A Zn atom (neighbours O at 1.93, 1.95 and 2.03 Å; H at 1.65 Å; nearest metal Zn at 2.54 Å; 1.65 Å from the defect) at an O vacancy holding two H (charge 0; as two H on metals; the missing O was bonded to 1 In, 1 Ga and 1 Zn; nearest metals Zn at 2.1 Å, In at 2.1 Å, Zn at 2.7 Å, Ga at 3.0 Å and Ga at 3.1 Å) in amorphous InGaZnO4 generated with a cooling rate of 3 K/ps was studied in DFT (r2SCAN) (remark: such values missed their lab check; a learned potential made the glass), where its quadrupole coupling C_Q of ⁶⁷Zn equals -14.0 MHz and its field-gradient asymmetry η equals 0.68.